| compound | space group | system | functional | remark | ΔE_sub [eV] |
|---|---|---|---|---|---|
| AlB2-type yttrium diboride | P6/mmm | phosphorus-on-boron substitution, 1 out of 16 | PBEsol | - | -1.46 |
| HfZr4CN4 | I4mm | Nb substituting for Zr (site 3 of 4), 1 in 20 | HSE06 | - | 1.47 |
| Si6 Ta1 V2 | C222 | tungsten-on-tantalum substitution, 1 out of 4 | BEEF-vdW | doubtful: it includes the strain energy of another functional's geometry | 0.33 |
| Mg1 Pd2 Sb1 | Fm-3m | bismuth-on-antimony substitution, 1 out of 8 | r2SCAN+rVV10+SOC | - | 0.68 |
| Al1 Ge1 Sc1 | P4/nmm | hafnium-on-scandium substitution, 1 out of 8 | PET-OMAD-S (machine-learned potential) | - | 0.19 |
| Hf3SnSe6Te2 | - | As substituting for Te (next to 3 Hf) in a sheet, 1 in 6 | PBEsol | - | 1.09 |
| Al1 Ir7 | Fm-3m | mercury-on-aluminum substitution, 1 out of 4 | LDA | doubtful: it includes the strain energy of another functional's geometry | 2.85 |
| H6 Li1 Na2 Rh1 | Fm-3m | lead-on-lithium substitution, 1 out of 4 | MACE-MPA-0 (machine-learned potential) | doubtful | 2.75 |
| Ca1 Pt2 Y1 | Fm-3m | iridium-on-platinum substitution, 1 out of 16 | r2SCAN+SOC | - | 1.16 |
| As1 Ga2 In1 P2 | P3m1 | selenium-on-arsenic substitution (site 2 of 2), 1 out of 6 | PET-OMat-S (machine-learned potential) | - | -0.16 |
| Ga4 In1 P2 Sb3 | Cm | silicon-on-gallium substitution (next to 1 P and 3 Sb), 1 out of 12 | LDA | doubtful: it includes the strain energy of another functional's geometry | 1.18 |
| C5 Ge2 Si7 | Imm2 | tin-on-germanium substitution, 1 out of 4 | LDA | doubtful: it includes the strain energy of another functional's geometry | 1.23 |
| Au1 Ir2 Sc4 | R-3m | zinc-on-gold substitution, 1 out of 4 | r2SCAN+SOC | - | 0.96 |
| W5Si3 | C2/c | Hf substituting for W (15-fold site), 1 in 20 | r²SCAN | - | -1.28 |
| Nb1 Ni2 Si2 | I4/mmm | aluminum-on-nickel substitution, 1 out of 10 | HSE06 | - | 0.88 |
| rhombohedral LaCuO3 | - | scandium-on-lanthanum substitution, 1 out of 8 | r2SCAN+SOC | doubtful: it includes the strain energy of another functional's geometry | 1.56 |